BEEF-vdW predicts that rhombohedral Pb2CdSnS4 (R-3m) has a conduction-band effective mass of 0.19 m_e.
MS2 gives orthorhombic GeHfO4 (Cmmm) a conduction-band effective mass of 0.34 m_e.
r2SCAN+D3(BJ) gives triclinic Rh2Cl2IBr3 (P1) a conduction-band effective mass of 1.20 m_e.
PBEsol+D3(BJ) gives Cd6SeTe5 (R3) a conduction-band effective mass of 0.05 m_e.
r2SCAN+rVV10 gives tetragonal K2Mg2SbP (P4mm) (superlattice with a 1 + 1 repeat) a conduction-band effective mass of 0.25 m_e.
rVV10 predicts that orthorhombic Al3InO4Cl4 (Fmm2) has a conduction-band effective mass of 0.42 m_e.
r2SCAN+D4 predicts that tetragonal Rb4TeSe (P4/mmm) has a conduction-band effective mass of 0.33 m_e.
GLLB-SC gives MgGePAs (I212121) a conduction-band effective mass of 0.42 m_e.
GGA-PBEsol gives rhombohedral Rb4LiH5 (R-3m) (remark: doubtful) a conduction-band effective mass of 0.46 m_e.
mBJ predicts that tetragonal BeZnS2 (I-42d) has a conduction-band effective mass of 0.44 m_e.
LDA gives orthorhombic Al5Bi2AsSe3 (Pmm2) a conduction-band effective mass of 0.14 m_e.
r2SCAN+D3(BJ) predicts that rhombohedral MgAsSe3 (R-3) has a conduction-band effective mass of 0.57 m_e.
r2SCAN+rVV10 predicts that monoclinic SrMg3SnN4 (Cm) has a conduction-band effective mass of 0.21 m_e.
WC predicts that trigonal Na3F2Cl (P-3m1) has a conduction-band effective mass of 0.52 m_e.
GGA-PBEsol gives hexagonal ScInS2 (P6_3/mmc) (remark: doubtful: the gap is so narrow that the bands may be inverted) a conduction-band effective mass of 0.38 m_e.
r²SCAN predicts that rhombohedral Sr2ScBiO6 (R-3) has a conduction-band effective mass of 0.63 m_e.
HISS gives tetragonal AgZn2AlO4 (I-42m) a conduction-band effective mass of 0.34 m_e.
r²SCAN predicts that Rb2PI5 (I4mm) has a conduction-band effective mass of 0.54 m_e.
rev-vdW-DF2 predicts that rhombohedral CsRb2LuI6 (R3) has a conduction-band effective mass of 0.39 m_e.
r2SCAN+D3(BJ) gives rhombohedral TaTe2H (R3m) a conduction-band effective mass of 0.43 m_e.
OFR2 predicts that monoclinic CaPb2WO6 (C2/m) has a conduction-band effective mass of 0.81 m_e.
GGA-PBEsol gives rhombohedral ZrGe3Si2N8 (R-3m) a conduction-band effective mass of 0.34 m_e.
r²SCAN predicts that rhombohedral Fr4ZnP2 (R-3m) has a conduction-band effective mass of 0.24 m_e.
LAK predicts that rhombohedral Sn3SiO8 (R-3) has a conduction-band effective mass of 0.23 m_e.